compound; space group; method; remark; ΔEf [eV per atom]
ordered NiGe0.25Si0.75; Pm; PW91; doubtful: it includes the strain energy of another functional's geometry; -0.4
CuIn5Se8; P-42m; DFT (LDA); -; -0.5
Sc6TiTe2; P-62m; DFT-PBEsol; -; -0.6
AgMo3; Pm-3m; PET-OMat-S (machine-learned potential); -; 0.4